First-principles data

1. Co4PtGa5 in R-3m, (10-17) surface: r²SCAN surface energy 1.49 J/m2
2. zinc-blende BP in F-43m: DD-r2SCANH calculated band gap 2.00 eV; vs observed: band gap = 2.0 eV (298 K)
3. KNaRuOsO6 in R-3: r2SCAN+rVV10 shear modulus 35 GPa, Young's modulus 92 GPa
4. CeHf7O16 in P1: HSE energy of formation -3.57 eV/atom
5. AgIn in Pm-3m, (211) surface plane: r2SCAN+rVV10 work function 4.31 eV
6. CdS2 in Pnnm, temperature: 300: Boltzmann equation in PET-MAD, on a structure that the potential relaxed and DFT didn't share of the lattice thermal conductivity that is tunnelling between modes at 300 K by the Boltzmann equation in a learned potential 4.19 %, share of the heat-carrying phonons' scattering that is by four-phonon collisions at 300 K by the Boltzmann equation in a learned potential 10.1 %, free path beyond which half of the heat is carried at 300 K by the Boltzmann equation in a learned potential 32.3 nm, lattice thermal conductivity along a at 300 K by the Boltzmann equation in a learned potential 3.10 W/(m K), lattice thermal conductivity along b at 300 K by the Boltzmann equation in a learned potential 2.73 W/(m K), lattice thermal conductivity along c at 300 K by the Boltzmann equation in a learned potential 3.61 W/(m K)
7. BaLa2Se4 in I-42d, (100) surface plane: r²SCAN (remark: may be polar) surface energy 0.78 J/m2
8. LiBa3Ru2O9 in Cmcm: r²SCAN shear modulus 45 GPa, Young's modulus 115 GPa
9. Nb2BSe in P63/mmc: r²SCAN calculated band gap 0.00 eV
10. Mg5SiAs2 in R-3m: HSE calculated least direct gap 1.42 eV
11. LaSeS in P2_1/c: r2SCAN+rVV10 shear modulus 42 GPa, Young's modulus 107 GPa
12. Ba4InO in Cmcm: vdW-DF3-opt2 (remark: the magnetic order is undecided) largest atomic moment 0.05 μB, magnetisation 0.06 T, size of the spin polarisation at Fermi level 28 %
13. TiSn5O12 in Pc, carriers: electrons: HSE06 with spin-orbit coupling where it matters, over all directions mean electron mass 0.39 m_e
14. In4AsP3 in P-43m, temperature: 300: r2SCAN+rVV10 lattice thermal conductivity in its best direction at 300 K by the Boltzmann equation in r2SCAN 41.24 W/(m K), mean lattice thermal conductivity with one isotope of each element at 300 K by the Boltzmann equation in r2SCAN 41.40 W/(m K), share of the heat-carrying phonons' scattering that is by four-phonon collisions at 300 K by the Boltzmann equation in r2SCAN 29.0 %, free path beyond which half of the heat is carried at 300 K by the Boltzmann equation in r2SCAN 747.6 nm, lattice thermal conductivity along a at 300 K by the Boltzmann equation in r2SCAN 41.24 W/(m K), lattice thermal conductivity along b at 300 K by the Boltzmann equation in r2SCAN 41.24 W/(m K)
15. Ba5SrTe2O12 in P-1: r2SCAN+rVV10 volume 16.3 Å³/atom
16. Sc2Hf2InGaN2 in P3m1: phonons alone in r2SCAN, at 300 K mean free path of electrons at 300 K in r2SCAN 13.1 nm
17. CsErO2 in I-42d: PBE0 density 5.92 g/cm³, energy above competing phases 26 meV/atom
18. As2Te2O9 in R-3c, (01-18) surface: r²SCAN surface energy 0.70 J/m2
19. LaFeGe2O7 in P2_1/c, (100) surface plane: r2SCAN+U ionization energy 7.15 eV
20. Ta2Fe4GaAl in R-3m: r²SCAN density 11.26 g/cm³, energy above competing phases 30 meV/atom, cohesive energy 5.33 eV/atom
21. LaMgPd2 in Fm-3m: r²SCAN volume 21.2 Å³/atom
22. Li3Rh2Ge in P-3m1, spin-orbit: if heavy: phonons alone in r2SCAN, at 300 K phonon-limited resistivity at 300 K in r2SCAN, with any correction for spin-orbit coupling 22.88 μΩ cm, mean free path of electrons at 300 K in r2SCAN, with any correction for spin-orbit coupling 9.3 nm
23. CaCd2Sb2 in P-3m1: r2SCAN+rVV10 density 5.94 g/cm³, energy above competing phases -56 meV/atom, cohesive energy 2.67 eV/atom
24. Hf3ON3 in I-43m, spin-orbit: if heavy: Eliashberg theory (on r2SCAN's linear response, with PBEsol's spin-orbit correction) coherence length without defects in r2SCAN, with any correction for spin-orbit coupling 7 nm, spread of the superconducting gap over the Fermi surface in r2SCAN, with any correction for spin-orbit coupling 27 %, product of λ and the phonons' mean square energy in r2SCAN, with any correction for spin-orbit coupling 1586 meV²
25. ZnBeSi2N4 in Pc: HSE net moment 0.00 μB/atom
26. BiAsO3 in P2_1/c: r2SCAN+D4 lowest optical vibration at Γ 42 cm⁻¹, highest vibration at Γ, with the longitudinal shift 752 cm⁻¹, static permittivity across the layers 21.29
27. Mg4Zr in P-6m2: r²SCAN energy of formation 0.02 eV/atom
28. SrCN2 in Pnnm: r²SCAN electronic permittivity by r2SCAN 3.04
29. Au3InO6 in R-3m, temperature: 300: r2SCAN+rVV10 lattice thermal conductivity in its best direction at 300 K by the Boltzmann equation in r2SCAN 33.87 W/(m K), mean lattice thermal conductivity with one isotope of each element at 300 K by the Boltzmann equation in r2SCAN 23.21 W/(m K), share of the heat-carrying phonons' scattering that is by four-phonon collisions at 300 K by the Boltzmann equation in r2SCAN 5.4 %, free path beyond which half of the heat is carried at 300 K by the Boltzmann equation in r2SCAN 90.0 nm, lattice thermal conductivity along a at 300 K by the Boltzmann equation in r2SCAN 33.87 W/(m K), lattice thermal conductivity along b at 300 K by the Boltzmann equation in r2SCAN 33.87 W/(m K)
30. LiSn2N3 in Cmc2_1: r²SCAN volume 14.1 Å³/atom
31. Pd12P2H5 in P4mm: GGA-PBEsol logarithmic mean energy of the phonons that couple 25.5 meV, London penetration depth without defects 50 nm, coherence length without defects 452 nm, spread of the superconducting gap over the Fermi surface 133 %, product of λ and the phonons' mean square energy 733 meV²
32. WPd4 in I4/m: r²SCAN energy of formation -0.07 eV/atom